single Mo adatom at an Sn-substituted close-packed step of Mo(110), with every second edge atom replaced by Sn; transition-state theory on PBEsol with r2SCAN+rVV10's prefactor (remark: the same calculation in r2SCAN+rVV10 missed its lab check on barriers; the adatom is metastable, as it's lower once it enters or rearranges the surface; the added element's arrangement is assumed); edge-diffusion jump rate per path along the base of the step at 25 °C: 0.019 s⁻¹; edge-diffusion jump rate per path along the base of the step at 100 °C: 12 s⁻¹; edge-diffusion jump rate per path along the base of the step at 250 °C: 20000 s⁻¹; edge-diffusion jump rate per path along the base of the step at 400 °C: 1.2e+06 s⁻¹
isolated Mn(ads) at step B (triangular microfacet) of Cu(111); transition-state theory on PBEsol with r2SCAN+rVV10's prefactor (remark: the same calculation in r2SCAN+rVV10 missed its lab check on barriers); edge-diffusion jump rate per path along the base of the step at 25 °C: 2.1e+08 s⁻¹; edge-diffusion jump rate per path along the base of the step at 100 °C: 1.3e+09 s⁻¹; edge-diffusion jump rate per path along the base of the step at 250 °C: 1.1e+10 s⁻¹; edge-diffusion jump rate per path along the base of the step at 400 °C: 3.5e+10 s⁻¹
a single Rh adatom at a close-packed step of Rh(100); transition-state theory on r2SCAN+rVV10 with PBEsol's prefactor (remark: this method missed its lab check on barriers; the program warned about an electronic state; the slab's magnetism may be an artefact); edge-diffusion jump rate per path along the base of the step at 25 °C: 0.62 s⁻¹; edge-diffusion jump rate per path along the base of the step at 100 °C: 240 s⁻¹; edge-diffusion jump rate per path along the base of the step at 250 °C: 220000 s⁻¹; edge-diffusion jump rate per path along the base of the step at 400 °C: 9.5e+06 s⁻¹
a single Ir adatom at a close-packed step of Ir(100); transition-state theory on r2SCAN+rVV10 (remark: this method missed its lab check on barriers); edge-diffusion jump rate per path along the base of the step at 25 °C: 8.7e-07 s⁻¹; edge-diffusion jump rate per path along the base of the step at 100 °C: 0.0049 s⁻¹; edge-diffusion jump rate per path along the base of the step at 250 °C: 92 s⁻¹; edge-diffusion jump rate per path along the base of the step at 400 °C: 21000 s⁻¹
single Ru adatom at a type-A step edge (square microfacet) of Ru(0001) with every third edge atom replaced by Ag; transition-state theory on RPBE with PBEsol's prefactor (remark: the same calculation in r2SCAN+rVV10 missed its lab check on barriers; the adatom is metastable, as it's lower once it enters or rearranges the surface; the added element's arrangement is assumed); edge-diffusion jump rate per path along the base of the step at 25 °C: 4e-13 s⁻¹; edge-diffusion jump rate per path along the base of the step at 100 °C: 4.5e-08 s⁻¹; edge-diffusion jump rate per path along the base of the step at 250 °C: 0.026 s⁻¹; edge-diffusion jump rate per path along the base of the step at 400 °C: 40 s⁻¹